Computed values

hydroxyl-terminated wurtzite ZnO(0001) with bridging OH at a surface density of 5.6 nm⁻², C atom (in C2H5O; bonded to 3 H and C) of the adsorbed product of the step OH* + EtOH → OEt* + H2O, adsorbed at an areal density of 0.92/nm²
functional: r2SCAN on r2SCAN+rVV10 geometries
remark: the slab has an unscreened polarization field; the product may have lower forms
Bader charge of C (ground state): -0.01 e
Bader charge of C (with the core hole, counting its charge): -1.12 e
adsorbate's gain of Bader electrons with the core hole (which overstates the charge transfer): 0.13

pristine TiN (100) facet, C atom (in C2H6ClSi; bonded to 3 H and Si; one of 2 alike) of reacted SiMe2Cl2 (split into C2H6ClSi (on Ti) and Cl (on Ti)), adsorbed at an areal density of 0.86/nm²
functional: r2SCAN on r2SCAN+rVV10 geometries
remark: other products may be lower; the hole is probably overscreened in this small cell
Bader charge of C (with the core hole, counting its charge): -1.39 e
adsorbate's gain of Bader electrons with the core hole (which overstates the charge transfer): 0.48